First-principles data

Formula  Symmetry  System  Theory  Remark  Result
Mg-Cu-In compound MgCu4In  F-43m  r2SCAN structure  r2SCAN  -  areal ballistic conductance for transport normal to the (001) plane 0.846 ×10¹⁵ S/m²; areal ballistic conductance for transport normal to the (110) plane 0.890 ×10¹⁵ S/m²; areal ballistic conductance for transport normal to the (111) plane 0.853 ×10¹⁵ S/m²
barium aluminum germanide (Ba3Al2Ge2)  Immm  r2SCAN structure, axes a < b < c  HSE06  -  areal ballistic conductance for transport normal to the (001) plane 0.0445 ×10¹⁵ S/m²; areal ballistic conductance for transport normal to the (100) plane 0.226 ×10¹⁵ S/m²; areal ballistic conductance for transport normal to the (010) plane 0.161 ×10¹⁵ S/m²; areal ballistic conductance for transport normal to the (110) plane 0.214 ×10¹⁵ S/m²; areal ballistic conductance for transport normal to the (101) plane 0.221 ×10¹⁵ S/m²; areal ballistic conductance for transport normal to the (011) plane 0.156 ×10¹⁵ S/m²
scandium platinum silicide (Sc5Pt9Si7)  P-6  r2SCAN structure  HSE06  -  areal ballistic conductance for transport normal to the (0001) plane 0.146 ×10¹⁵ S/m²; areal ballistic conductance for transport normal to the (10-10) plane 0.0825 ×10¹⁵ S/m²; areal ballistic conductance for transport normal to the (11-20) plane 0.0831 ×10¹⁵ S/m²; areal ballistic conductance for transport normal to the (10-11) plane 0.138 ×10¹⁵ S/m²
Nb-Sn compound NbSn2  Fddd  r2SCAN structure, axes a < b < c  r2SCAN with spin–orbit coupling  -  areal ballistic conductance for transport normal to the (111) plane 0.352 ×10¹⁵ S/m²
rhodium monoboride  P6_3/mmc  -  r2SCAN  not checked against measurements  areal ballistic conductance for transport normal to the (0001) plane 0.488 ×10¹⁵ S/m²; areal ballistic conductance for transport normal to the (10-10) plane 0.348 ×10¹⁵ S/m²; areal ballistic conductance for transport normal to the (11-20) plane 0.355 ×10¹⁵ S/m²; areal ballistic conductance for transport normal to the (10-11) plane 0.419 ×10¹⁵ S/m²; mean ballistic G/A, averaged over all planes 0.410 ×10¹⁵ S/m²
L12 ScPt3  Pm-3m  r2SCAN structure  r2SCAN  -  areal ballistic conductance for transport normal to the (001) plane 0.720 ×10¹⁵ S/m²; areal ballistic conductance for transport normal to the (110) plane 0.728 ×10¹⁵ S/m²; areal ballistic conductance for transport normal to the (111) plane 0.762 ×10¹⁵ S/m²
L12 ZrIr3  -  -  LAK  not checked against measurements  areal ballistic conductance for transport normal to the (001) plane 0.873 ×10¹⁵ S/m²; areal ballistic conductance for transport normal to the (110) plane 0.846 ×10¹⁵ S/m²; areal ballistic conductance for transport normal to the (111) plane 0.856 ×10¹⁵ S/m²; mean ballistic G/A, averaged over all planes 0.859 ×10¹⁵ S/m²
calcium copper germanide (CaCu2Ge2)  I4/mmm  -  TASK  not checked against measurements  areal ballistic conductance for transport normal to the (001) plane 0.672 ×10¹⁵ S/m²; areal ballistic conductance for transport normal to the (100) plane 0.540 ×10¹⁵ S/m²; areal ballistic conductance for transport normal to the (110) plane 0.537 ×10¹⁵ S/m²; areal ballistic conductance for transport normal to the (101) plane 0.568 ×10¹⁵ S/m²; areal ballistic conductance for transport normal to the (111) plane 0.551 ×10¹⁵ S/m²; mean ballistic G/A, averaged over all planes 0.592 ×10¹⁵ S/m²
bcc cesium  -  r2SCAN structure  r2SCAN with spin–orbit coupling  -  areal ballistic conductance for transport normal to the (001) plane 0.242 ×10¹⁵ S/m²; areal ballistic conductance for transport normal to the (110) plane 0.236 ×10¹⁵ S/m²; areal ballistic conductance for transport normal to the (111) plane 0.242 ×10¹⁵ S/m²
scandium silicide (Sc5Si3)  P6_3/mcm  r2SCAN structure  PBEsol  -  areal ballistic conductance for transport normal to the (0001) plane 0.243 ×10¹⁵ S/m²; areal ballistic conductance for transport normal to the (10-10) plane 0.249 ×10¹⁵ S/m²; areal ballistic conductance for transport normal to the (11-20) plane 0.247 ×10¹⁵ S/m²; areal ballistic conductance for transport normal to the (10-11) plane 0.254 ×10¹⁵ S/m²
CaF2-type cobalt disilicide  -  -  TASK  not checked against measurements  areal ballistic conductance for transport normal to the (001) plane 0.786 ×10¹⁵ S/m²; areal ballistic conductance for transport normal to the (110) plane 0.797 ×10¹⁵ S/m²; areal ballistic conductance for transport normal to the (111) plane 0.822 ×10¹⁵ S/m²; mean ballistic G/A, averaged over all planes 0.801 ×10¹⁵ S/m²
PdBi  P63/mmc  -  HSE06  not checked against measurements  areal ballistic conductance for transport normal to the (0001) plane 0.695 ×10¹⁵ S/m²; areal ballistic conductance for transport normal to the (10-10) plane 0.743 ×10¹⁵ S/m²; areal ballistic conductance for transport normal to the (11-20) plane 0.772 ×10¹⁵ S/m²; areal ballistic conductance for transport normal to the (10-11) plane 0.724 ×10¹⁵ S/m²; mean ballistic G/A, averaged over all planes 0.721 ×10¹⁵ S/m²
Sr-Pd compound SrPd5  P6/mmm  r2SCAN structure  r2SCAN with spin–orbit coupling  -  areal ballistic conductance for transport normal to the (0001) plane 0.827 ×10¹⁵ S/m²; areal ballistic conductance for transport normal to the (10-10) plane 0.568 ×10¹⁵ S/m²; areal ballistic conductance for transport normal to the (11-20) plane 0.576 ×10¹⁵ S/m²; areal ballistic conductance for transport normal to the (10-11) plane 0.793 ×10¹⁵ S/m²
antiperovskite Y3InC  -  r2SCAN structure  HSE06  its Fermi surface is small, so slight doping could change this greatly  areal ballistic conductance for transport normal to the (001) plane 0.0315 ×10¹⁵ S/m²; areal ballistic conductance for transport normal to the (110) plane 0.0285 ×10¹⁵ S/m²; areal ballistic conductance for transport normal to the (111) plane 0.0291 ×10¹⁵ S/m²
lanthanum iridium phosphide (LaIrP)  I4_1md  r2SCAN structure  r2SCAN  -  areal ballistic conductance for transport normal to the (001) plane 0.307 ×10¹⁵ S/m²; areal ballistic conductance for transport normal to the (100) plane 0.367 ×10¹⁵ S/m²; areal ballistic conductance for transport normal to the (110) plane 0.423 ×10¹⁵ S/m²; areal ballistic conductance for transport normal to the (101) plane 0.380 ×10¹⁵ S/m²; areal ballistic conductance for transport normal to the (111) plane 0.426 ×10¹⁵ S/m²
barium aluminum silicide (BaAl2Si2)  I4/mmm  r2SCAN structure  r2SCAN  -  areal ballistic conductance for transport normal to the (001) plane 0.169 ×10¹⁵ S/m²; areal ballistic conductance for transport normal to the (100) plane 0.193 ×10¹⁵ S/m²; areal ballistic conductance for transport normal to the (110) plane 0.198 ×10¹⁵ S/m²; areal ballistic conductance for transport normal to the (101) plane 0.193 ×10¹⁵ S/m²; areal ballistic conductance for transport normal to the (111) plane 0.199 ×10¹⁵ S/m²
Li-Ag-Al compound Li2AgAl  F-43m  -  r2SCAN with spin–orbit coupling  not checked against measurements  areal ballistic conductance for transport normal to the (001) plane 0.847 ×10¹⁵ S/m²; areal ballistic conductance for transport normal to the (110) plane 0.825 ×10¹⁵ S/m²; areal ballistic conductance for transport normal to the (111) plane 0.854 ×10¹⁵ S/m²; mean ballistic G/A, averaged over all planes 0.842 ×10¹⁵ S/m²
lanthanum telluride (La2Te5)  Cmcm  r2SCAN structure, axes a < c < b  HSE06  without dispersion, so weakly bound layers or chains may lie too far apart  areal ballistic conductance for transport normal to the (111) plane 0.346 ×10¹⁵ S/m²
tungsten osmium boride (W2OsB2)  Pnnm  r2SCAN structure, axes c < a < b  r2SCAN  -  areal ballistic conductance for transport normal to the (001) plane 0.649 ×10¹⁵ S/m²; areal ballistic conductance for transport normal to the (100) plane 0.434 ×10¹⁵ S/m²; areal ballistic conductance for transport normal to the (010) plane 0.518 ×10¹⁵ S/m²; areal ballistic conductance for transport normal to the (110) plane 0.471 ×10¹⁵ S/m²; areal ballistic conductance for transport normal to the (101) plane 0.614 ×10¹⁵ S/m²; areal ballistic conductance for transport normal to the (011) plane 0.639 ×10¹⁵ S/m²
titanium germanide (Ti6Ge5)  Ibam  r2SCAN structure, axes c < a < b  LAK  -  areal ballistic conductance for transport normal to the (001) plane 0.442 ×10¹⁵ S/m²; areal ballistic conductance for transport normal to the (100) plane 0.307 ×10¹⁵ S/m²; areal ballistic conductance for transport normal to the (010) plane 0.213 ×10¹⁵ S/m²; areal ballistic conductance for transport normal to the (110) plane 0.297 ×10¹⁵ S/m²; areal ballistic conductance for transport normal to the (101) plane 0.414 ×10¹⁵ S/m²; areal ballistic conductance for transport normal to the (011) plane 0.432 ×10¹⁵ S/m²
LuPdIn  P-62m  -  LAK  not checked against measurements  areal ballistic conductance for transport normal to the (0001) plane 0.627 ×10¹⁵ S/m²; areal ballistic conductance for transport normal to the (10-10) plane 0.338 ×10¹⁵ S/m²; areal ballistic conductance for transport normal to the (11-20) plane 0.348 ×10¹⁵ S/m²; areal ballistic conductance for transport normal to the (10-11) plane 0.610 ×10¹⁵ S/m²; mean ballistic G/A, averaged over all planes 0.484 ×10¹⁵ S/m²
Pt-Al compound Pt2Al3  P-3m1  r2SCAN structure  HSE06  -  areal ballistic conductance for transport normal to the (0001) plane 0.322 ×10¹⁵ S/m²; areal ballistic conductance for transport normal to the (10-10) plane 0.485 ×10¹⁵ S/m²; areal ballistic conductance for transport normal to the (11-20) plane 0.486 ×10¹⁵ S/m²; areal ballistic conductance for transport normal to the (10-11) plane 0.442 ×10¹⁵ S/m²
L12 Al3Zr  Pm-3m  -  TASK  not checked against measurements  areal ballistic conductance for transport normal to the (001) plane 0.740 ×10¹⁵ S/m²; areal ballistic conductance for transport normal to the (110) plane 0.735 ×10¹⁵ S/m²; areal ballistic conductance for transport normal to the (111) plane 0.728 ×10¹⁵ S/m²; mean ballistic G/A, averaged over all planes 0.738 ×10¹⁵ S/m²
cubic lanthanum dihydride  -  r2SCAN structure  PBEsol  -  areal ballistic conductance for transport normal to the (001) plane 0.416 ×10¹⁵ S/m²; areal ballistic conductance for transport normal to the (110) plane 0.427 ×10¹⁵ S/m²; areal ballistic conductance for transport normal to the (111) plane 0.453 ×10¹⁵ S/m²
Y-Pd-Zn compound YPdZn  Pnma  r2SCAN structure, axes b < a < c  HSE06  -  areal ballistic conductance for transport normal to the (111) plane 0.556 ×10¹⁵ S/m²
B2 CaCd  Pm-3m  r2SCAN structure  r2SCAN  -  areal ballistic conductance for transport normal to the (001) plane 0.608 ×10¹⁵ S/m²; areal ballistic conductance for transport normal to the (110) plane 0.723 ×10¹⁵ S/m²; areal ballistic conductance for transport normal to the (111) plane 0.781 ×10¹⁵ S/m²
Li-Tl compound Li5Tl2  R-3m  r2SCAN structure  LAK  -  areal ballistic conductance for transport normal to the (0001) plane 0.605 ×10¹⁵ S/m²; areal ballistic conductance for transport normal to the (10-10) plane 0.598 ×10¹⁵ S/m²; areal ballistic conductance for transport normal to the (11-20) plane 0.584 ×10¹⁵ S/m²; areal ballistic conductance for transport normal to the (10-11) plane 0.603 ×10¹⁵ S/m²
Hf-Ga compound HfGa  Pbcm  r2SCAN structure, axes c < b < a  PBEsol  -  areal ballistic conductance for transport normal to the (001) plane 0.357 ×10¹⁵ S/m²; areal ballistic conductance for transport normal to the (100) plane 0.134 ×10¹⁵ S/m²; areal ballistic conductance for transport normal to the (010) plane 0.236 ×10¹⁵ S/m²; areal ballistic conductance for transport normal to the (110) plane 0.211 ×10¹⁵ S/m²; areal ballistic conductance for transport normal to the (101) plane 0.324 ×10¹⁵ S/m²; areal ballistic conductance for transport normal to the (011) plane 0.328 ×10¹⁵ S/m²
RbAu4In2  I4/mcm  r2SCAN structure  HSE06  -  areal ballistic conductance for transport normal to the (001) plane 0.507 ×10¹⁵ S/m²; areal ballistic conductance for transport normal to the (100) plane 0.288 ×10¹⁵ S/m²; areal ballistic conductance for transport normal to the (110) plane 0.276 ×10¹⁵ S/m²; areal ballistic conductance for transport normal to the (101) plane 0.424 ×10¹⁵ S/m²; areal ballistic conductance for transport normal to the (111) plane 0.392 ×10¹⁵ S/m²
Pt2Ga  Pmma  r2SCAN structure, axes b < c < a  LAK  -  areal ballistic conductance for transport normal to the (001) plane 0.103 ×10¹⁵ S/m²; areal ballistic conductance for transport normal to the (100) plane 0.129 ×10¹⁵ S/m²; areal ballistic conductance for transport normal to the (010) plane 0.159 ×10¹⁵ S/m²; areal ballistic conductance for transport normal to the (110) plane 0.161 ×10¹⁵ S/m²; areal ballistic conductance for transport normal to the (101) plane 0.109 ×10¹⁵ S/m²; areal ballistic conductance for transport normal to the (011) plane 0.150 ×10¹⁵ S/m²
sodium copper sulfide (Na3Cu4S4)  Pbam  r2SCAN structure, axes c < a < b  HSE06  -  areal ballistic conductance for transport normal to the (111) plane 0.266 ×10¹⁵ S/m²
Mg-Au compound Mg2Au  Pnma  r2SCAN structure, axes b < a < c  r2SCAN with spin–orbit coupling  -  areal ballistic conductance for transport normal to the (111) plane 0.670 ×10¹⁵ S/m²